Computed values

Calculations on the gas-phase reaction ScH2Cl + H2 → ScH3 + HCl with ωB97M-V//ωB97X-D3(BJ) (remark: this method missed its lab check on transition metals' reaction enthalpies) yield a reaction enthalpy at 298 K of 215.5 kJ/mol, a Gibbs energy of reaction at 100 °C and 1 bar of 212.2 kJ/mol, a Gibbs energy of reaction at 200 °C and 1 bar of 211.5 kJ/mol, a Gibbs energy of reaction at 300 °C and 1 bar of 211.0 kJ/mol and a Gibbs energy of reaction at 400 °C and 1 bar of 210.5 kJ/mol.
With ωB97M-V//ωB97X-D3(BJ), we obtain for the gas-phase oxidative addition Rh(C2H4)Cp + HBr → RhH(C2H4)CpBr (remark: this method missed its lab check on transition metals' reaction enthalpies) a reaction enthalpy at 298 K of -153.6 kJ/mol, a Gibbs energy of reaction at 100 °C and 1 bar of -98.6 kJ/mol, a Gibbs energy of reaction at 200 °C and 1 bar of -83.6 kJ/mol, a Gibbs energy of reaction at 300 °C and 1 bar of -68.5 kJ/mol and a Gibbs energy of reaction at 400 °C and 1 bar of -53.5 kJ/mol.
Calculations on the metathesis reaction SiH2(OCH3)2 + BH3 → SiH3OCH3 + BH2OCH3 in the gas phase with ωB97M-V//ωB97X-D3(BJ) (remark: not checked against measurements) yield a reaction enthalpy at 298 K of -41.6 kJ/mol, a Gibbs energy of reaction at 100 °C and 1 bar of -48.5 kJ/mol, a Gibbs energy of reaction at 200 °C and 1 bar of -50.9 kJ/mol, a Gibbs energy of reaction at 300 °C and 1 bar of -53.4 kJ/mol and a Gibbs energy of reaction at 400 °C and 1 bar of -55.9 kJ/mol.
Calculations on the metathesis reaction Sn(C2H5)Cl3 + Zn(C2H5)2 → Sn(C2H5)2Cl2 + Zn(C2H5)Cl in the gas phase with r2SCAN-D4//ωB97X-D3(BJ) (remark: not checked against measurements) yield a reaction enthalpy at 298 K of -77.5 kJ/mol.